[DFT (PBEsol)] BaCrNiAs2 (I-4m2): cell volume per atom = 19.9 Å³ per atom